DFT results

Formula; Symmetry; Method; Electronic density of states near the Fermi level (within about 0.4 eV) [states/eV per atom]
Pb7Si2C3; No. 8; r2SCAN; 0.265